formula & symmetry & case & functional & remark & formation energy [eV] \\
\hline
CsLa2CuSe4 & Cmcm & neutral La vacancy, 32-atom cell, from the pure elements & PBEsol & doubtful & 7.34 \\